First-principles data

| formula | symmetry | functional | result |
|---|---|---|---|
| LiRuTeO$_{6}$ | P4$_{2}$nm, No. 102 | r2SCAN | electron DOS mass m$_{de}$ 1.7 mₑ; effective density of states in the conduction band at 300 K 5.5e+19 per cm³; E(next same-spin CB) − E(lowest CB) 0.21 eV; effective mass (holes) 5.1 mₑ; hole density-of-states effective mass 9.2 mₑ; N$_{V}$ (300 K) 7e+20 per cm³ |
| K$_{2}$PbThTe$_{4}$ | P2/m, No. 10 | HSE06 | calculated VBM–CBM gap 1.76 eV |
| Ti$_{5}$Ga$_{2}$Ge | I4/mcm, No. 140 | r2SCAN | density of states at the Fermi level 0.61 per eV per atom |
| Fe4B6O12S | Cm | HSE06 | calculated direct gap E$_{g}$^dir 3.55 eV |
| SrPd$_{3}$In$_{2}$ | P6/mmm, No. 191 | r2SCAN | minimum Pd–In interatomic distance 2.72 Å; minimum Sr–In interatomic distance 3.39 Å |
| Ca$_{5}$AuSn$_{4}$ | P4/mmm, No. 123 | r2SCAN | CIELAB lightness 82; CIE 1976 a* coordinate 2; b* (CIELAB color) 21; chroma C* 21 |
| AcOBr | P4/nmm | GW (G₀W₀@r²SCAN) | calculated direct gap E$_{g}$^dir 6.39 eV; quasiparticle weight at the valence band maximum 0.79; quasiparticle weight at the conduction band minimum 0.85; calculated E$_{g}$^SOC 6.21 eV; calculated minimum vertical band gap in the presence of SOC 6.21 eV |
| La$_{2}$Ag$_{2}$In | Cmmm, No. 65 | r2SCAN | R(450 nm) 51 %; R(550 nm) 58 %; R(633 nm) 58 %; R(650 nm) 57 % |